Simulation summary

Within r2SCAN+D4, willemite-II Si3N4 (I-43d) (remark: doubtful) is found to have a harmonic mean of the directional hole effective masses of 1.321 m_0. InAl5P2As4 (Pmm2) was studied in PBE (remark: doubtful: it includes the strain energy of another functional's geometry), where its enthalpy of formation equals -0.46 eV/atom.